DFT results

## near-interface C dangling bond with three Si back-bonds at SiO₂ on both polar faces of 4H-SiC, in model 3, 0.7 Å into the 4H-SiC from interface 2, the C face, (000-1), of 4H-SiC against SiO2, total charge 0, reaction: C-H → bare C + H in a nearby bond
r2SCAN + transition-state theory with a kT/h prefactor results
remark: one path at one site in one model; the bonds that change differ from those named; the same calculation in HSE06 missed its lab check
log10 of the zero-point-corrected forward rate per second (at 125 °C): -31.3
log10 of the zero-point-corrected forward rate per second (at 400 °C): -13.0
log10 of the zero-point-corrected reverse rate per second (at 125 °C): 10.7
log10 of the zero-point-corrected reverse rate per second (at 400 °C): 11.9

## Si dangling bond bonded to two O atoms and one Si atom near the interface between SiO₂ and Si(111), 1.4 Å into the amorphous SiO2 from interface 1, total charge -1, reaction: Si-H + H in a bond of the channel → bare Si + H2
HISS + transition-state theory with a kT/h prefactor results
remark: one path at one site in one model; the bonds that change differ from those named; a lower spin state wasn't relaxed; the same calculation in HSE06 missed its lab check
log10 of the zero-point-corrected forward rate per second (at 125 °C): -10.2
log10 of the zero-point-corrected forward rate per second (at 400 °C): -0.5
log10 of the zero-point-corrected reverse rate per second (at 125 °C): 8.1
log10 of the zero-point-corrected reverse rate per second (at 400 °C): 10.3

## a Si dangling bond (backed by two Si and one Ge) near the interface of SiO2 on Si0.5Ge0.5(001) strained to Si, 0.8 Å into the Si0.5Ge0.5 from interface 2, total charge 0, reaction: Si-H + H2O → Si-OH + H2
r2SCAN + transition-state theory with a kT/h prefactor results
remark: one path at one site in one model; not checked against measurements
log10 of the zero-point-corrected forward rate per second (at 125 °C): -0.6
log10 of the zero-point-corrected forward rate per second (at 400 °C): 5.1
log10 of the zero-point-corrected reverse rate per second (at 125 °C): -4.2
log10 of the zero-point-corrected reverse rate per second (at 400 °C): 3.0